According to LAK on r²SCAN geometries, beryllium-doped Si3Ge (P-4m2) containing 7.5×10²⁰ cm⁻³ of substitutional Be_Si (2.08% of that sublattice) (ordered-alloy crystal, periodically repeated neutral dopant, C2v site next to 2 Si and 2 Ge, fixed undoped r2SCAN cell, no spin–orbit coupling) (remark: the same calculation in HSE06 missed its lab check; another form is close in energy, and other methods may prefer it) has a computed bandgap shift of the undoped host with the same number of holes and a uniform compensating background of 0.030 eV, a m*_opt (undoped host + jellium, same hole concentration) of 0.391 m_0 and an unscreened plasma energy of the undoped host at the same hole concentration with a jellium background of 2.30 eV.